First-principles data

| Crystal | Space group | Case | lab value | Functional | Remark | Result |
|---|---|---|---|---|---|---|
| Bi3ScO6 | R-3 | - | - | HSEsol | - | theoretical Eg^dir 3.56 eV; theoretical Eg^SOC 3.18 eV; crystallographic density Dx 8.15 g/cm^3; decomposition energy (negative if stable) 65 meV atom⁻¹ |
| ZnMnGe2O6 | R3 | - | - | HSE | - | theoretical Eg^dir 3.13 eV; crystallographic density Dx 5.90 g/cm^3; decomposition energy (negative if stable) 28 meV atom⁻¹ |
| tetragonal ordered Hg0.4Cd0.4Zn0.2Te | I-4m2, tetragonal | - | - | HSE06+D3 | - | theoretical Eg^dir 0.98 eV; theoretical Eg^SOC 0.69 eV; crystallographic density Dx 6.84 g/cm^3; decomposition energy (negative if stable) 8 meV atom⁻¹ |
| Cu2SiSe2S | Cmc21 | - | - | HSE | - | theoretical Eg^dir 2.10 eV; theoretical Eg^SOC 1.87 eV |
| CH2 | Pnma | - | - | HSE | - | theoretical Eg^dir 7.96 eV |
| chalcopyrite As2MgSn | I-42d, tetragonal | - | - | HSE | - | theoretical Eg^dir 1.25 eV; theoretical Eg^SOC 1.16 eV; crystallographic density Dx 4.40 g/cm^3; decomposition energy (negative if stable) -38 meV atom⁻¹ |
| zircon-type YAsO4 | I41/amd | - | - | HSE | - | theoretical Eg^dir 6.11 eV |
| orthorhombic HfLa2O5 | Pnma, orthorhombic | - | - | HSE | - | theoretical Eg^dir 5.62 eV |
| monoclinic CdSe3Zn2 | Cc, monoclinic | - | - | HSE | - | theoretical Eg^dir 2.07 eV; theoretical Eg^SOC 1.93 eV |
| AgCdAlTe3 | Cm | - | - | HSE | - | theoretical Eg^dir 1.34 eV; theoretical Eg^SOC 1.21 eV |
| MgGa2SiN4 | I-42m | - | - | HSE | - | theoretical Eg^dir 4.37 eV |
| tetragonal praseodymium oxybromide (PrOBr) | P4/nmm, tetragonal | - | - | HSE | 4f levels left out | theoretical Eg^dir 5.52 eV |
| trigonal C2Cs2Pt | P-3m1, trigonal | - | - | HSE | - | theoretical Eg^dir 2.00 eV |
| alpha-zinc phosphide | P42/nmc, tetragonal | - | band gap 1.5 eV (tetragonal, direct) | HSE | - | theoretical Eg^dir 1.20 eV |
| O′3-Na3Ni2O6Sb | - | - | - | r2SCAN+U | - | theoretical Eg^dir 3.21 eV |
| orthorhombic calcium tellurate (CaTeO4) | Pbcn, orthorhombic | - | - | HSE | - | theoretical Eg^dir 4.35 eV |
| monoclinic CuGdS2 | P21/c, monoclinic | - | - | HSE | - | theoretical Eg^dir 2.28 eV; theoretical Eg^SOC 2.28 eV; crystallographic density Dx 6.20 g/cm^3; decomposition energy (negative if stable) -14 meV atom⁻¹ |
| apatite-type Ba5IO15Re3 | - | - | - | HSE | - | theoretical Eg^dir 2.94 eV; theoretical Eg^SOC 2.79 eV |
| tetragonal CaI6Sr2 | P42/mnm, tetragonal | - | - | HSE | - | theoretical Eg^dir 4.72 eV; theoretical Eg^SOC 4.61 eV; crystallographic density Dx 3.81 g/cm^3; decomposition energy (negative if stable) 32 meV atom⁻¹ |
| beta-silver bismuth selenide | - | no spin | - | r2SCAN+rVV10 | - | theoretical Eg^dir 1.15 eV |
| monoclinic AlLi5O8Si2 | C2, monoclinic | - | - | HSE | - | theoretical Eg^dir 6.67 eV |
| monoclinic Rb2S2SeSi | C2/m, monoclinic | - | - | HSE | - | theoretical Eg^dir 3.69 eV |
| monoclinic O12W2Y5 | C2/m, monoclinic | - | - | r²SCAN | - | theoretical Eg^dir 0.70 eV |
| monoclinic B3BiCa4O10 | Cm, monoclinic | - | - | HSE | - | theoretical Eg^dir 4.88 eV |